Simulation summary

With r²SCAN, we obtain for ZnHfN2 [P3m1] a Debye velocity vD of 3.48 km s⁻¹, a fastest elastic wave speed in any crystal direction of 6.40 km s⁻¹, a slowest speed of sound in any crystal direction of 2.47 km s⁻¹, a Zac (polycrystalline) of 55.2 MRayl and a minimum lattice thermal conductivity at 300 K (Cahill model) of 1.11 W m⁻¹ K⁻¹.

With r²SCAN, we obtain for ScCrTeO₆ [P321, trigonal] a Debye velocity vD of 4.59 km s⁻¹, a fastest elastic wave speed in any crystal direction of 7.90 km s⁻¹, a slowest speed of sound in any crystal direction of 3.62 km s⁻¹, a Zac (polycrystalline) of 40.2 MRayl and a minimum lattice thermal conductivity at 300 K (Cahill model) of 1.36 W m⁻¹ K⁻¹.

Calculations on SrCaMgP₂ [Cmc2₁, orthorhombic] with r²SCAN+rVV10 yield a Debye velocity vD of 3.77 km s⁻¹, a fastest elastic wave speed in any crystal direction of 6.56 km s⁻¹, a slowest speed of sound in any crystal direction of 2.58 km s⁻¹, a Zac (polycrystalline) of 16.7 MRayl and a minimum lattice thermal conductivity at 300 K (Cahill model) of 0.76 W m⁻¹ K⁻¹.

With r²SCAN+rVV10, we obtain for MgZnTeSe [R3m, rhombohedral] a Debye velocity vD of 2.33 km s⁻¹, a fastest elastic wave speed in any crystal direction of 4.46 km s⁻¹, a slowest speed of sound in any crystal direction of 1.62 km s⁻¹, a Zac (polycrystalline) of 18.6 MRayl and a minimum lattice thermal conductivity at 300 K (Cahill model) of 0.49 W m⁻¹ K⁻¹.

Calculations on Zn2SeS [P3m1] with r²SCAN+rVV10 yield a Debye velocity vD of 2.85 km s⁻¹, a fastest elastic wave speed in any crystal direction of 5.44 km s⁻¹, a slowest speed of sound in any crystal direction of 2.33 km s⁻¹, a Zac (polycrystalline) of 23.6 MRayl and a minimum lattice thermal conductivity at 300 K (Cahill model) of 0.68 W m⁻¹ K⁻¹.

Calculations on B1 CaTe with r²SCAN+rVV10 yield a Debye velocity vD of 2.75 km s⁻¹, a fastest elastic wave speed in any crystal direction of 4.71 km s⁻¹, a slowest speed of sound in any crystal direction of 2.19 km s⁻¹, a Zac (polycrystalline) of 18.5 MRayl and a minimum lattice thermal conductivity at 300 K (Cahill model) of 0.49 W m⁻¹ K⁻¹.

Calculations on CuMgVO4 [Cmcm] with r²SCAN yield a Debye velocity vD of 3.90 km s⁻¹, a fastest elastic wave speed in any crystal direction of 7.12 km s⁻¹, a slowest speed of sound in any crystal direction of 3.22 km s⁻¹, a Zac (polycrystalline) of 29.8 MRayl and a minimum lattice thermal conductivity at 300 K (Cahill model) of 1.26 W m⁻¹ K⁻¹.

With r²SCAN, we obtain for In₂TiO₅ [Pnma, orthorhombic] a Debye velocity vD of 4.04 km s⁻¹, a fastest elastic wave speed in any crystal direction of 7.41 km s⁻¹, a slowest speed of sound in any crystal direction of 3.51 km s⁻¹, a Zac (polycrystalline) of 42.7 MRayl and a minimum lattice thermal conductivity at 300 K (Cahill model) of 1.22 W m⁻¹ K⁻¹.